Simulation summary

DFT-r2SCAN run on Li2V4O11 (C2/m) finished: total magnetic moment per atom = 0.00 μB per atom
DFT-PBE run on CdHgBeTe3 (P3m1), uniaxial strain ∥ [1-100]: +0.75% (remark: doubtful) finished: calculated band gap = 0.43 eV
vdW-DF-cx run on Na2MgCd (P6_3/mmc) finished: calculated band gap = 0.00 eV
DFT-PBEsol run on Sc2InN3 (P4/mmm), +3% uniaxial strain along [001] finished: lowest q = 0 optical phonon frequency ν_opt (minus sign if imaginary) = 89.14 cm^-1